Calculated properties

[Cr(C2H8N2)(H2O)4]3+ = [Cr(C2H8N2)(OH)(H2O)3]2+ + H+ (aqueous), ligand, in any protonation state: ethylenediamine | PBE0-D3(BJ)/SMD//B3LYP-D4 with 12 explicit outer waters (remark: the same calculation in ωB97M-V/SMD missed its lab check; the method's mean absolute error on like measurements is 2.2 log units) | acidity constant pK_a at 25 °C 0.8
amorphous InGaZnO4 with a low mass density of 5.24 g cm⁻³, O atom (bonded to 3 In and 1 Zn; 2.74 Å from the defect) at an O vacancy with one H 2.5 Å away (charge -1; as H on metal; the missing O was bonded to 2 In and 2 Zn; the metals nearest to the vacant site are In at 1.7 Å, Zn at 1.8 Å, In at 2.1 Å, Zn at 2.3 Å and Ga at 3.4 Å) | LAK on r2SCAN geometries (remark: such values missed their lab check; a learned potential made the glass; it may ionize in a larger cell; metals trap two of the electrons, and in HSE06 such forms are almost never as stable as charge +1) | ¹⁷O quadrupolar coupling constant C_Q 1.87 MHz